Computed values

Compound, Case, Method, Remark, Hole barrier (interface that the polarization points toward) [eV]
a shorted capacitor of polar (Pca21) Hf0.5Zr0.5O2 (001) between VO2-ended SrVO3(001) electrodes, "8 cation planes thick, ordered alloy, cubic perovskite SrVO3 strained to fit the film, abrupt single-domain model, polarization counted from cubic fluorite", spin-polarized r2SCAN+rVV10 on geometries relaxed without spin, the same calculation in HSE06 missed its lab check; the electrode is strained by up to 6.8%; an electrode reconstructed; sensitive to spin, 1.18